First-principles data

Within BEEF-vdW, tetragonal W-Ag compound W<sub>4</sub>Ag [I4/mmm] is found to have a cell volume per atom of 16.7 Å^3/atom.
Fe4Al3 [I4/mmm] (+4.5% uniaxial strain along [001]) was studied in PBEsol, where its cell volume per atom equals 12.2 Å^3/atom.
monoclinic Sr-Ca-In-Bi compound Sr<sub>2</sub>CaIn<sub>3</sub>Bi<sub>6</sub> [C2/m] was studied in r2SCAN, where its length of lattice vector a equals 12.12 angstrom, its unit cell dimension b equals 7.055 angstrom, its cell length c equals 8.694 angstrom, its mass per unit volume equals 8.103 g/cm³, its mean nearest-neighbor separation equals 3.389 angstrom and its lattice parameter β (conventional cell) equals 91.33 °.
Within SevenNet-l3i5 (machine-learned potential), purple plague (AuAl<sub>2</sub>) [Fm-3m] (biaxial ε<sub>∥</sub> = -1.2%, (001) plane) (remark: without LO-TO splitting) is found to have a highest optical phonon frequency at Γ of 238 cm⁻¹.
tetragonal ordered Sn<sub>0.25</sub>Ge<sub>0.75</sub> [P-4m2] was studied in LAK, where its cell volume per atom equals 27.5 Å^3/atom.
Within HSE06, Ca2RuN2 [I4/mmm] (remark: doubtful) is found to have an average DOS within approximately ±0.2 eV of the Fermi level of 0.103 states/eV per atom.
Within r2SCAN, cubic Ta-Cr-Fe compound Ta<sub>2</sub>CrFe [Fm-3m] (+3% (001) biaxial strain, out-of-plane dimension fixed) is found to have a mean nearest-neighbor separation of 2.697 angstrom, a shortest Ta–neighbor distance in the first coordination shell of 2.697 angstrom and a longest Ta bond length in the first coordination shell of 2.697 angstrom.
cubic strontium yttrium selenide (SrY<sub>2</sub>Se<sub>4</sub>) [Fd-3m] was studied in PBEsol (remark: doubtful), where its harmonic mean of the directional hole effective masses equals 0.899 m₀.